Computed values

Task: estimate the revPBE result for the thallium nickel tin telluride Tl2NiSnTe4 in I-42m (remark: doubtful: it includes the strain energy of another functional's geometry).
Answer: enthalpy of formation -0.1 eV atom⁻¹

Task: estimate the SevenNet-l3i5 (machine-learned potential) result for Li2NbAsO6 in R-3.
Answer: enthalpy of formation -2.0 eV atom⁻¹

Q: What does PBE give for the Mn-Fe-Pt-Pd compound Mn2FePtPd4 in Pmm2 (remark: not the ground state; doubtful: it includes the strain energy of another functional's geometry)?
A: The enthalpy of formation is -0.2 eV atom⁻¹.

Task: estimate the PBE result for BiSbSeTe2 in R3m (remark: doubtful: it includes the strain energy of another functional's geometry).
Answer: enthalpy of formation -0.2 eV atom⁻¹

Task: estimate the PBE result for Be3ZnS2Te2 in R3m.
Answer: enthalpy of formation -0.6 eV atom⁻¹

Task: estimate the PET-OMat-S (machine-learned potential) result for Ag5Cl3Br2 in Immm.
Answer: enthalpy of formation -0.5 eV atom⁻¹

Task: estimate the PET-OMat-S (machine-learned potential) result for KEuPd5Zn5 in Cmm2.
Answer: enthalpy of formation -0.5 eV atom⁻¹

Task: estimate the PBEsol result for the magnesium cadmium zinc telluride MgCdZnTe3 in P3m1.
Answer: enthalpy of formation -0.5 eV atom⁻¹

Task: estimate the SevenNet-0 (machine-learned potential) result for the gold iron telluride AuFeTe2 in Cm (remark: doubtful).
Answer: enthalpy of formation 0.0 eV atom⁻¹

Task: estimate the PET-OMat-S (machine-learned potential) result for the indium selenide In6Se7 in P21/m.
Answer: enthalpy of formation -0.5 eV atom⁻¹

Q: What does PET-OMat-S (machine-learned potential) give for the Co-Ni-Fe compound CoNi2Fe in P4/mmm?
A: The enthalpy of formation is -0.1 eV atom⁻¹.

Q: What does r²SCAN give for the hafnium titanium niobium silicide HfTiNb2Si4 in Pm?
A: The enthalpy of formation is -0.7 eV atom⁻¹.

Task: estimate the PBE+U result for CaB2VO6 in P-1.
Answer: enthalpy of formation -2.9 eV atom⁻¹

Q: What does SevenNet-l3i5 (machine-learned potential) give for the hafnium zirconium aluminum carbide Hf3Zr3Al6C10 in P-3m1?
A: The enthalpy of formation is -0.6 eV atom⁻¹.

Q: What does RPBE give for Ca2HfSnO6 in Amm2 (remark: doubtful: it includes the strain energy of another functional's geometry)?
A: The enthalpy of formation is -2.6 eV atom⁻¹.

Task: estimate the vdW-DF2 result for LiCaAlF6 in P-31m (remark: doubtful: it includes the strain energy of another functional's geometry).
Answer: enthalpy of formation -3.6 eV atom⁻¹

In experiments on YAs (Fm-3m), the formation enthalpy is -77.4 kcal/mol (NaCl structure).
Q: What does PET-OMat-S (machine-learned potential) give for rock-salt YAs in Fm-3m?
A: The enthalpy of formation is -1.6 eV atom⁻¹.

Q: What does PBE give for the Ta-Mo-Co compound Ta2Mo3Co3 in Amm2?
A: The enthalpy of formation is 0.2 eV atom⁻¹.

Task: estimate the PBEsol result for Al4PAs2Sb in Pmm2.
Answer: enthalpy of formation -0.4 eV atom⁻¹

Task: estimate the PBEsol result for GeSi5C5Sn in Pm.
Answer: enthalpy of formation 0.2 eV atom⁻¹

Q: What does rSCAN give for WMoSe3Te in P3m1 (remark: doubtful: it includes the strain energy of another functional's geometry)?
A: The enthalpy of formation is -0.5 eV atom⁻¹.

Q: What does PBE give for Hf2TiVO8 in C2/m (remark: doubtful: it includes the strain energy of another functional's geometry)?
A: The enthalpy of formation is -3.0 eV atom⁻¹.

Task: estimate the PET-OMat-S (machine-learned potential) result for MoRuSi in F-43m.
Answer: enthalpy of formation -0.2 eV atom⁻¹

Q: What does LAK give for the tantalum vanadium carbide Ta3VC4 in C2/m (remark: doubtful: it includes the strain energy of another functional's geometry)?
A: The enthalpy of formation is -0.6 eV atom⁻¹.

Q: What does PBEsol give for the gallium aluminum nitride Ga2AlN3 in P3m1 (ordering with P3m1 symmetry, 33% of pairs unlike)?
A: The enthalpy of formation is -0.9 eV atom⁻¹.

Task: estimate the MACE-MPA-0 (machine-learned potential) result for MoCrC2 in P-3m1.
Answer: enthalpy of formation 0.0 eV atom⁻¹

In the lab, ZrO2 (phase not stated) shows a formation enthalpy of -1080 kJ/mol (298 K).
Q: What does PBEsol give for ZrO2 in C2/m?
A: The enthalpy of formation is -3.5 eV atom⁻¹.

Task: estimate the PET-MAD-S 1.6+D3(BJ) (machine-learned potential) result for Al2ScInN4 in I-4m2.
Answer: enthalpy of formation -1.2 eV atom⁻¹

Q: What does PBE+SOC give for Sn4GeSTe4 in R3m (remark: doubtful: it includes the strain energy of another functional's geometry)?
A: The enthalpy of formation is -0.3 eV atom⁻¹.

Task: estimate the PET-OMat-S (machine-learned potential) result for the Ni-In-Ga-Sn compound Ni4InGaSn2 in Pmmm.
Answer: enthalpy of formation -0.1 eV atom⁻¹

Task: estimate the PBE result for Al4NP2Sb in P-4m2.
Answer: enthalpy of formation -0.4 eV atom⁻¹

Task: estimate the PBEsol result for SnSi5C6 in Cm.
Answer: enthalpy of formation 0.0 eV atom⁻¹